Q: What does HSE give for the C_Si–V_N center in β-Si₃N₄ (charge 0, spin 1/2, on the N site with 3 Si at a mean 1.73 Å, about Cs symmetry, nucleus: N with 1 C at 1.45 Å and 2 Si at 1.76 Å, 1.45 Å from the atom with the most spin)?
A: The ¹⁴N principal hyperfine coupling constant (smallest in magnitude) is 15.9 MHz, the ¹⁴N principal hyperfine coupling constant (middle by magnitude) is 16.1 MHz, the largest-magnitude principal component of the nitrogen-14 hyperfine interaction is 29.1 MHz and the core contribution to A_iso(¹⁴N) is -3.14 MHz.

Task: estimate the HSE result for the point defect Ga_N in GaN (charge +3, spin 1/2, about Cs symmetry, nucleus: N with 4 Ga at 1.85 to 1.97 Å, 3.49 Å from the atom with the most spin, mean of 2 alike) (remark: this charge is never the stable one).
Answer: ¹⁴N principal hyperfine coupling constant (smallest in magnitude) 4.97 MHz, ¹⁴N principal hyperfine coupling constant (middle by magnitude) 5.03 MHz, largest-magnitude principal component of the nitrogen-14 hyperfine interaction 9.67 MHz and core contribution to A_iso(¹⁴N) -1.43 MHz